Relaxed structures from a DFT study of an O vacancy near the interface of HfO2 on GaN(0001)

They can include metastable forms and reference structures, such as a clean host or a free molecule. Learned potentials proposed many of the starting structures, and made any amorphous part.

A periodic cell (Ga150H8Hf72N150O145, charge +1, net moment 1 μB), relaxed in HSE06:
525
Lattice="11.037 11.47 0 -11.92 11.47 0 0.3635 -0.1144 23.3649" pbc="T T T"
N 0.595 1.643 0.115
N -2.557 2.63 0.068
N -0.507 4.763 0.128
N 4.876 6.379 0.14
N 1.802 7.015 0.079
N -1.246 7.855 0.056
N -10.507 10.259 0.109
N 0.98 10.253 0.1
N -5.207 11.878 0.094
N 6.251 11.892 0.072
N -2.983 14.068 0.085
N -6.144 14.86 0.064
N 5.292 14.852 0.102
N 2.1 15.439 0.142
N -1.694 19.347 0.09
N 2.57 3.952 0.181
N -6.624 6.378 0.161
N -4.503 8.618 0.216
N 6.97 8.625 0.179
N -7.338 9.335 0.233
N 4.128 9.326 0.176
N 0.115 13.064 0.195
N -0.958 16.185 0.156
N 1.363 18.492 0.156
N -3.477 5.626 0.261
N -2.16 10.919 0.321
N 9.316 10.948 0.305
N -8.265 12.447 0.345
N -3.926 17.105 0.276
N 3.21 12.441 0.385
Ga 4.365 4.577 0.73
Ga 0.534 8.423 0.675
Ga -2.672 9.067 0.696
Ga 0.082 19.9 0.708
Ga -3.133 20.556 0.704
Ga -0.768 2.95 0.777
Ga 1.265 5.276 0.806
Ga -1.654 6.12 0.836
Ga 5.812 10.057 0.811
Ga -8.698 10.594 0.769
Ga 2.779 10.588 0.767
Ga -3.438 12.308 0.795
Ga 8.017 12.33 0.768
Ga -1.201 14.374 0.84
Ga -4.377 15.261 0.792
Ga 7.066 15.26 0.794
Ga 3.895 16.035 0.765
Ga 0.798 16.726 0.823
Ga -2.104 17.579 0.825
Ga 6.616 6.867 0.943
Ga 3.507 7.588 0.865
Ga -5.651 10.064 0.855
Ga -6.535 13.1 0.859
Ga 4.93 13.092 0.884
Ga 1.788 13.658 0.922
Ga 3.075 19.068 0.921
Ga -4.863 6.848 0.962
Ga -11.83 11.425 0.954
Ga -0.348 11.384 0.98
Ga -9.665 13.666 0.95
N 4.442 4.573 2.726
N 0.502 8.39 2.688
N -2.604 9.131 2.71
N 8.015 12.241 2.735
N 3.987 16.043 2.748
N 0.057 19.869 2.708
N -3.051 20.614 2.708
N -0.806 3.01 2.76
N -3.918 3.818 2.757
N 1.351 5.323 2.764
N -1.713 6.103 2.781
N 6.658 6.86 2.848
N 3.561 7.619 2.799
N -5.663 9.973 2.802
N 5.811 9.975 2.774
N -8.759 10.671 2.756
N 2.72 10.663 2.758
N -3.457 12.232 2.755
N -6.549 13.012 2.791
N 4.929 13.011 2.811
N -1.252 14.473 2.801
N -4.351 15.284 2.757
N 0.902 16.788 2.779
N -2.151 17.574 2.779
N 3.119 19.089 2.838
N -4.825 6.851 2.859
N -0.383 11.413 2.878
N -9.658 13.72 2.86
N 1.817 13.725 2.852
N -0.825 22.905 2.85
Ga -2.581 2.54 3.398
Ga 2.693 4.065 3.406
Ga -0.401 4.804 3.408
Ga -3.467 5.588 3.437
Ga 4.879 6.339 3.421
Ga 1.786 7.111 3.399
Ga -1.261 7.898 3.38
Ga -4.351 8.663 3.411
Ga 7.119 8.672 3.404
Ga -7.432 9.418 3.408
Ga 4.049 9.413 3.396
Ga 0.972 10.135 3.418
Ga -10.513 10.15 3.415
Ga -2.175 10.905 3.407
Ga 9.3 10.921 3.393
Ga -5.214 11.743 3.425
Ga 6.262 11.738 3.419
Ga -8.31 12.444 3.419
Ga 3.161 12.443 3.415
Ga -3.026 14.004 3.418
Ga -6.129 14.805 3.399
Ga 5.345 14.802 3.41
Ga 2.239 15.527 3.424
Ga -0.85 16.273 3.424
Ga -3.909 17.062 3.429
Ga 4.435 17.804 3.444
Ga 1.336 18.577 3.412
Ga -1.713 19.371 3.378
Ga 0.487 1.757 3.466
Ga 0.052 13.212 3.472
N -1.712 19.359 5.35
N 0.494 1.764 5.402
N -2.575 2.531 5.363
N 2.706 4.066 5.364
N -0.388 4.819 5.372
N -3.465 5.593 5.384
N 4.909 6.356 5.369
N 1.813 7.115 5.361
N -1.261 7.886 5.351
N -4.346 8.645 5.367
N 7.13 8.653 5.364
N -7.434 9.403 5.361
N 4.05 9.404 5.357
N 0.954 10.157 5.375
N -2.153 10.924 5.363
N 9.326 10.931 5.352
N -5.217 11.708 5.367
N 6.264 11.709 5.364
N -8.314 12.459 5.364
N 3.165 12.458 5.366
N 0.054 13.23 5.41
N -3.022 13.997 5.379
N -6.114 14.779 5.351
N 5.366 14.779 5.36
N 2.262 15.534 5.379
N -0.835 16.288 5.386
N -3.909 17.063 5.38
N 4.468 17.822 5.386
N 1.364 18.581 5.371
N 0.505 21.634 5.372
Ga 2.275 2.269 5.98
Ga -0.82 3.046 6.035
Ga 4.477 4.575 5.988
Ga 1.377 5.335 6.005
Ga -1.698 6.107 6.013
Ga -4.798 6.868 6.013
Ga 6.677 6.873 6.001
Ga 3.583 7.629 5.996
Ga 0.494 8.383 6.016
Ga -2.586 9.149 6.02
Ga 8.889 9.158 6.018
Ga -5.67 9.918 5.995
Ga 5.81 9.925 6.001
Ga -8.758 10.672 5.99
Ga 2.724 10.672 5.993
Ga -0.384 11.433 5.997
Ga 11.089 11.44 5.999
Ga -3.455 12.206 6.012
Ga 8.024 12.214 6.006
Ga -6.542 12.982 5.971
Ga 4.937 12.98 5.978
Ga 1.834 13.735 5.987
Ga -1.262 14.511 6.04
Ga -4.345 15.276 5.999
Ga 7.138 15.275 5.999
Ga 4.035 16.039 6.002
Ga 0.93 16.8 6.017
Ga -2.145 17.58 6.015
Ga 3.136 19.096 5.999
Ga 0.044 19.853 6.011
N 2.285 2.269 7.928
N 4.496 4.573 7.932
N -5.67 9.907 7.943
N -8.756 10.671 7.934
N 2.725 10.677 7.941
N -6.526 12.965 7.908
N 4.958 12.966 7.922
N 1.844 13.737 7.931
N 7.158 15.271 7.948
N 4.057 16.036 7.945
N -0.799 3.052 8.007
N 1.388 5.338 7.973
N -1.699 6.107 7.98
N -4.796 6.869 7.974
N 6.68 6.873 7.964
N 3.587 7.629 7.96
N 0.494 8.386 7.975
N -2.58 9.157 7.978
N 8.895 9.167 7.981
N 5.814 9.92 7.956
N -0.376 11.453 7.951
N 11.095 11.457 7.957
N -3.444 12.194 7.966
N 8.037 12.208 7.959
N -1.247 14.517 8.014
N -4.329 15.27 7.952
N 0.94 16.798 7.983
N -2.144 17.578 7.981
N 3.139 19.091 7.959
N 0.042 19.848 7.97
Ga 2.735 4.052 8.538
Ga -8.291 12.464 8.521
Ga 3.187 12.471 8.533
Ga -6.107 14.745 8.534
Ga 5.387 14.748 8.546
Ga 2.294 15.515 8.547
Ga 0.504 21.646 8.543
Ga 0.537 1.757 8.598
Ga -0.376 4.852 8.635
Ga -3.47 5.59 8.597
Ga 4.912 6.357 8.594
Ga 1.827 7.125 8.605
Ga -1.274 7.888 8.643
Ga -4.345 8.659 8.628
Ga 7.131 8.657 8.626
Ga -7.428 9.402 8.585
Ga 4.052 9.413 8.589
Ga 0.95 10.185 8.563
Ga -2.117 10.928 8.637
Ga 9.345 10.943 8.648
Ga -5.219 11.68 8.575
Ga 6.276 11.695 8.595
Ga 0.097 13.22 8.597
Ga -3.025 13.974 8.588
Ga 8.462 13.983 8.596
Ga -0.827 16.319 8.642
Ga -3.916 17.066 8.59
Ga 4.468 17.824 8.595
Ga 1.379 18.589 8.601
Ga -1.727 19.359 8.648
N -8.255 12.462 10.443
N 2.776 4.041 10.475
N -7.437 9.401 10.54
N 4.046 9.422 10.549
N 0.954 10.201 10.499
N -5.201 11.658 10.517
N 6.31 11.685 10.549
N 3.218 12.482 10.457
N -6.097 14.722 10.463
N 5.413 14.732 10.475
N 2.337 15.503 10.485
N -3.937 17.054 10.543
N 0.51 21.649 10.471
N 0.579 1.769 10.588
N -0.358 4.872 10.643
N -3.489 5.582 10.554
N 4.887 6.355 10.563
N 1.813 7.124 10.591
N -1.273 7.895 10.605
N -4.35 8.671 10.579
N 7.124 8.66 10.581
N -2.083 10.936 10.602
N 9.367 10.96 10.62
N 0.137 13.236 10.573
N -3.021 13.953 10.565
N 8.482 13.973 10.559
N 4.444 17.823 10.561
N 1.359 18.58 10.582
N -1.739 19.364 10.617
N -0.817 16.331 10.655
Ga -0.79 3.051 11.095
Ga 4.536 4.528 11.117
Ga 1.483 5.285 11.128
Ga -4.806 6.893 11.141
Ga 0.487 8.457 11.128
Ga -8.76 10.703 11.054
Ga 2.724 10.724 11.08
Ga -6.503 12.948 11.14
Ga 4.977 12.965 11.135
Ga -9.514 13.733 11.101
Ga 1.943 13.737 11.129
Ga -1.237 14.498 11.074
Ga 7.144 15.245 11.123
Ga -4.366 15.252 11.065
Ga 4.105 15.994 11.116
Ga 1.032 16.743 11.118
Ga 0.034 19.911 11.114
Ga 6.671 6.883 11.161
Ga 3.579 7.66 11.192
Ga 5.797 9.941 11.222
Ga 11.153 11.426 11.199
Ga -3.466 12.133 11.162
Ga 3.125 19.117 11.19
Ga -1.76 6.135 11.277
Ga -2.593 9.163 11.335
Ga 8.87 9.179 11.333
Ga -5.696 9.927 11.254
Ga -0.323 11.449 11.255
Ga 8.032 12.208 11.26
Ga -2.22 17.598 11.31
O -8.935 10.966 12.847
O 2.071 5.27 12.946
H -2.643 9.264 12.893
H 8.766 9.341 12.896
O 2.537 11.033 12.867
O -6.474 12.71 12.941
O 4.953 12.731 12.93
O -1.303 14.259 12.927
O -4.401 15.147 12.94
O 4.394 15.682 12.938
O 1.607 16.718 12.939
O -0.815 2.901 12.954
O 6.392 6.848 13.008
O -5.082 6.898 12.983
O 0.677 8.644 13.003
O -9.321 13.809 12.98
O 2.084 13.857 13.031
O 7.192 15.136 13.002
O -7.114 15.701 12.951
O 0.19 20.067 12.986
O -2.201 6.276 13.058
O 3.415 7.87 13.08
O -5.812 9.898 13.113
O 5.737 9.912 13.091
O -11.53 11.448 13.059
O -0.068 11.544 13.126
O -3.581 12.065 13.089
O -2.668 17.734 13.086
O 2.93 19.303 13.079
O 7.931 12.279 13.216
Hf 0.722 1.818 13.848
Hf 1.517 7.037 13.905
Hf -3.085 13.92 13.891
Hf 1.06 18.477 13.892
Hf 0.262 13.379 13.995
Hf -4.991 5.118 14.076
Hf -7.921 12.21 14.115
Hf 3.519 12.323 14.14
Hf -5.497 16.534 14.122
Hf -2.485 2.667 14.183
Hf -6.37 7.986 14.198
Hf 5.122 7.981 14.209
Hf 3.331 4.297 14.318
Hf -10.222 10.159 14.328
Hf 2.915 15.814 14.308
Hf 1.293 10.203 14.357
Hf 6.919 10.982 14.463
Hf -4.57 10.996 14.577
O 4.245 17.472 14.627
O 4.676 6.023 14.656
O -0.075 6.082 14.698
O -0.51 17.423 14.696
O 1.49 3.332 15.05
Hf -2.134 6.14 14.963
O -4.73 8.988 15.011
O 6.813 8.953 14.982
Hf -2.521 17.648 15.025
O -8.341 10.377 15.135
O 3.205 10.486 15.147
O -9.948 12.251 15.108
O 1.48 12.259 15.146
O -2.927 15.548 15.052
O -0.855 1.578 15.169
O 1.057 14.849 15.236
O -1.467 13.249 15.332
O 2.355 5.843 15.448
O -7.855 13.912 15.393
O 1.944 17.352 15.417
O -1.605 4.163 15.542
O 1.526 8.275 15.49
O 5.329 11.902 15.478
O -4.15 13.206 15.547
O 3.576 14.013 15.458
O 0.959 19.746 15.464
O -4.129 6.469 15.638
O -6.279 11.752 15.563
O -4.517 17.709 15.612
O -0.157 10.128 15.762
O -5.949 15.536 15.823
O 5.693 15.567 15.783
O -0.561 21.7 15.817
O -2.989 10.639 15.899
O 8.5 10.741 15.857
O 7.564 13.589 15.865
O -7.224 8.298 16.147
Hf 0.608 4.768 16.15
O -1.825 7.876 16.204
O 4.289 8.374 16.154
O -2.236 19.425 16.214
Hf 0.216 16.398 16.344
Hf 10.203 11.687 16.646
Hf -3.701 8.671 16.695
Hf 7.816 8.837 16.684
Hf -1.258 11.588 16.651
Hf -5.889 13.637 16.683
Hf 5.518 13.706 16.736
Hf 4.299 10.463 16.842
Hf -7.275 10.286 16.858
Hf -9.36 13.514 16.853
Hf -2.608 14.568 16.893
O -1.993 16.734 16.884
Hf 2.967 7.106 16.969
Hf 2.045 13.672 17.015
Hf 2.489 18.523 17.025
Hf -0.075 8.536 17.142
Hf -0.454 20.079 17.137
O 2.35 4.093 17.218
O 6.272 10.114 17.179
O -5.285 9.936 17.251
O 4.172 17.284 17.32
Hf -2.382 3.262 17.383
Hf -4.841 5.396 17.415
O 4.52 5.787 17.362
O 0.445 6.431 17.412
O 1.925 15.839 17.42
O 0.375 12.655 17.515
Hf -5.367 16.886 17.487
O 0.258 18.078 17.484
O 0.807 1.382 17.553
O 3.083 11.976 17.642
O -4.437 14.894 17.619
O -0.601 15.027 17.573
O -0.296 3.917 17.747
O -8.413 11.847 17.684
O -2.579 5.339 17.829
O 6.89 7.46 17.913
O 1.921 8.752 17.918
O 6.753 14.857 17.918
O 1.626 20.34 17.858
O -2.144 12.873 18.014
O -4.356 7.28 18.121
O 9.361 12.945 18.094
O 3.945 14.295 18.098
O -0.854 10.174 18.153
O -7.635 14.128 18.157
O -1.292 21.684 18.189
O -5.799 12.298 18.329
O 5.544 12.267 18.288
O -3.268 9.498 18.693
O 8.191 9.553 18.694
Hf 3.588 4.56 18.817
O 4.398 9.795 18.793
Hf 3.363 16.176 18.829
Hf -0.845 5.635 18.941
O -7.093 9.897 18.928
Hf -1.643 17.064 18.868
O -3.613 17.194 18.892
O 2.819 6.561 19.05
O -1.113 7.668 19.077
O 2.596 18.162 19.099
O -1.59 19.078 19.136
Hf 0.014 2.359 19.238
Hf -5.056 10.459 19.204
Hf 6.353 10.522 19.197
Hf -0.407 13.697 19.168
O 1.684 14.122 19.332
O -6.271 16.225 19.315
O 5.389 16.428 19.326
O 1.878 3.215 19.523
Hf -7.523 12.421 19.566
Hf 3.794 12.581 19.613
O -1.59 3.675 19.664
Hf -8.644 8.876 19.717
Hf 2.819 8.964 19.685
O -1.842 15.172 19.654
Hf -4.037 19.042 19.74
Hf -3.495 7.501 19.942
Hf -1.823 10.435 19.927
Hf 9.636 10.505 19.931
O 2.358 10.806 20.25
O -0.067 0.63 20.333
O -0.514 12.004 20.285
O 6.383 8.862 20.435
O -9.111 10.676 20.392
O -3.542 11.592 20.424
O 7.867 11.637 20.407
O -4.998 8.834 20.494
O 0.491 5.843 20.68
O 5.22 11.502 20.724
O -6.389 13.895 20.736
O 5.033 13.947 20.681
O -2.029 6.025 20.82
O -6.152 11.447 20.775
O 0.882 16.548 20.803
O 0.87 19.343 20.849
O 1.372 8.188 20.89
O 3.393 4.699 20.96
O 3.41 16.138 20.985
O -2.906 20.241 21.007
O 3.918 7.801 21.063
O -7.513 7.894 21.143
O -2.423 8.764 21.061
O -1.891 17.354 21.095
Hf -0.607 7.77 21.246
O -0.339 9.841 21.232
O -9.049 12.952 21.196
O -3.967 14.835 21.242
Hf -5.691 15.772 21.162
Hf 5.603 15.854 21.212
O -5.072 17.875 21.182
O -0.765 21.331 21.181
O 0.056 3.004 21.323
O -4.662 6.403 21.278
Hf 2.376 6.478 21.28
O -0.266 14.27 21.292
O 7.387 14.85 21.293
Hf -1.131 19.288 21.287
O 2.486 12.931 21.381
Hf -4.804 12.738 21.506
Hf 6.583 12.785 21.483
Hf 1.666 14.776 21.482
Hf 2.143 17.886 21.45
Hf 2.035 3.197 21.593
Hf -10.49 11.35 21.597
Hf 0.99 11.379 21.588
Hf -1.666 4.002 21.669
Hf -1.894 15.374 21.694
Hf 5.684 7.948 22.051
Hf -5.761 7.994 22.118
H -3.269 5.787 22.65
H -1.693 10.806 22.676
H 9.764 10.832 22.66
H -7.941 12.438 22.696
H 3.509 12.44 22.735
H -3.661 17.223 22.65
